Calculated properties

We ran r2SCAN on LaSeS in No. 129 and found that its imaginary dielectric function ε2 (interband only) at 0.5 eV is 1.2, its imaginary dielectric function ε2 (interband only) at 0.75 eV is 0.35, its imaginary dielectric function ε2 (interband only) at 1 eV is 0.18, its imaginary dielectric function ε2 (interband only) at 1.25 eV is 0.13, its imaginary dielectric function ε2 (interband only) at 1.5 eV is 0.17 and its imaginary dielectric function ε2 (interband only) at 2 eV is 0.61.
We ran r²SCAN+U on Fe₂SrF₆ in No. 12 and found that its energy above the ground-state hull is 49 meV/atom and its density is 3.75 g/cm3.
When Al₅NiFe₄ in No. 47 is calculated with r2SCAN, the nearest-neighbour bond length d(Ni–Al) is 2.48 Å and the nearest-neighbour bond length d(Fe–Al) is 2.54 Å.
We ran r2SCAN on RuV₃ in No. 63 and found that its nearest-neighbour spacing d(V–V) is 2.54 Å and its nearest-neighbour bond length d(V–Ru) is 2.55 Å.
We ran r2SCAN on Sn₄PdIr₃Sr₂ in No. 115 and found that its magnitude of the Pd quadrupole coupling constant is 137 MHz and its Pd NQR frequency ν_NQR (highest line) is 41.2 MHz.
When AlCuPd₂ in No. 139 is calculated with r2SCAN, the electron occupation of the 4d subshell per palladium atom is 9.4, the centre of gravity of the occupied Pd 4d states with respect to the Fermi energy is -3.66 eV, the electron occupation of the 3d subshell per copper atom is 9.8, the centre of gravity of the occupied Cu 3d states with respect to the Fermi energy is -2.68 eV, the electron occupation of the 3p subshell per aluminum atom is 2.2 and the centre of gravity of the occupied Al 3p states with respect to the Fermi energy is -4.09 eV.
When Sn₂ZrSc₃C₂ in No. 156 is calculated with r2SCAN, the electronic DOS at the Fermi energy is 0.38 per eV per atom.
We ran r²SCAN+rVV10 shifted to the HSE06 gap on C₈H₈Ag₂N₆O₁₁Zn in No. 2 and found that its n(589 nm) at 38° from the a axis is 1.70, its principal refractive index at 589 nm (45° from b) is 1.76 and its n(589 nm) at 47° from c is 1.93.
We ran r²SCAN+rVV10 on FrSbCl₆ in No. 15 and found that its calculated Eg is 2.49 eV.
When AlAuBr₃Cl in No. 1 is calculated with r²SCAN+rVV10, the cell volume per atom is 30.4 Å³ per atom.
When NpPdSrSe₃ in No. 11 is calculated with r²SCAN+rVV10, the magnetization M is 0.58 Bohr magnetons per atom.
When Cs₂TeAt₆ in No. 225 is calculated with r²SCAN+rVV10, the electron effective mass is 0.18 m₀.